First-principles data

| Crystal | Space group | Theory | Result |
|---|---|---|---|
| GdBiI5Br | P1 | r2SCAN+rVV10 | volume 42 Å³/atom |
| MgGa2ZrN4 | P-3m1 | r2SCAN+rVV10 | calculated band gap 1.6 eV |